First-principles data

ZnSnO3 (space group C2/m), (001) surface plane, 7.6 Å thin film by r²SCAN → electron affinity 5.91 eV
MnO2, (100) film, about 9 Å thick by r²SCAN (remark: not the ground state) → electron affinity 6.81 eV
Ca2Si2As3Br3 (space group Cm), (010) surface plane, 8.2 Å thin film by LDA → electron affinity 4.39 eV
wurtzite CdTe (space group P63mc), (10-10) surface, 4.0 Å film by revPBE → electron affinity 3.44 eV [experiment: CdTe (F-43m): electron affinity = 4.28 eV (p-type)]
MgZnCl4 (space group C2/m), sheet, 1 layer by PBE0@PBE → electron affinity 2.49 eV
2H-WSSe (space group P63mc), two-dimensional crystal, 1-layer by r²SCAN+rVV10 (remark: doubtful) → electron affinity 4.02 eV
CdInAlO4 (space group R3m), (11-20) surface plane, 6.7 Å thin film by GGA-PBE → electron affinity 4.82 eV
ordered Mg0.5Cd0.5Te (space group I-42d), (110) surface plane, 6.9 Å thin film by LDA → electron affinity 3.79 eV
Sb2STe2 (space group R3m), two-dimensional crystal, thickness of 2 layers by PBE+D3(BJ) (remark: doubtful) → electron affinity 5.36 eV
Li2AgP (space group P63/mmc), (0001) surface plane, 11.5 Å thin film by r²SCAN → electron affinity 2.04 eV
cubic K2PtBr6, (111) surface plane, 17.3 Å thin film by LDA → electron affinity 5.38 eV
WMoO6 (space group Pm), sheet, 1 layer by PBE0@PBE (remark: doubtful) → electron affinity 6.27 eV